Computed values

zincite (zinc monoxide), Ag_{Zn}–H_{i} center, charge +1, spin 1/2, about Cs symmetry, nucleus: Ag with 3 O at 2.02 to 2.17 Å and 1 H at 2.05 Å, part of the defect and with the most spin by HSE06 (remark: transition-metal guests' couplings missed their lab check; sensitive to the k-mesh; the orbital term is left out, and may be large) => smallest-magnitude principal value of the ¹⁰⁷Ag hyperfine tensor -0.46 MHz, intermediate-magnitude principal value of the ¹⁰⁷Ag hyperfine tensor -21.7 MHz, largest-magnitude principal value of the ¹⁰⁷Ag hyperfine tensor 65.1 MHz, core-polarization part of the isotropic ¹⁰⁷Ag hyperfine coupling 14.3 MHz